Calculated properties

HSE06 predicts that the neutral point defect V_Mo in Mo1 W2 (Cmmm, No. 65) (24-atom cell, W-rich) (remark: doubtful: it includes the strain energy of another functional's geometry) has a defect formation enthalpy ΔHf of 4.22 eV. BEEF-vdW gives the neutral point defect V_Au (site 3 of 3) in Au5 Hf1 (C2/m, No. 12) (36-atom cell, Au-rich) (remark: doubtful: it includes the strain energy of another functional's geometry) a defect formation enthalpy ΔHf of 0.68 eV.